tritin octafluoride (P2$_1$/c), holes by r2SCAN with spin–orbit coupling → highest power factor over relaxation time (300 K) 9.8 ×10¹⁰ W/(m K² s), highest power factor over relaxation time (600 K) 15 ×10¹⁰ W/(m K² s), highest power factor over relaxation time (900 K) 18 ×10¹⁰ W/(m K² s)